DFT results

Within DFT (r2SCAN), BaAu4Zn2 in I4/mmm is found to have a Zn–Zn nearest-neighbor distance of 2.73 Å, an Au–Au nearest-neighbor distance of 2.82 Å and a Ba–Au nearest-neighbor distance of 3.09 Å.
dipotassium tetrathionate in Cc was studied in DFT (r2SCAN), where its me* (DOS) equals 8.3 m0, its effective density of states for electrons at T = 300 K equals 6e+20 cm⁻³, its energy offset of the second conduction band from the first equals 0.00 eV, its hole effective mass mp* equals 13 m0, its hole DOS effective mass equals 9.8 m0 and its effective density of states for holes at T = 300 K equals 7.7e+20 cm⁻³.